Simulation summary

gaseous AsCl2(SMe)⁺, doublet, cation of: dichloro(methanethiolato)arsine by ωB97X-D3(BJ) -> min. As-Cl distance (centre to ligand) 2.119 Å, center-to-ligand d_max(As–Cl) 2.138 Å, As–S distance 2.370 Å, ∠Cl–As–Cl 101 deg, smallest angle between As–Cl and As–S bonds at the same As atom 87 deg, largest ∠Cl–As–S 98 deg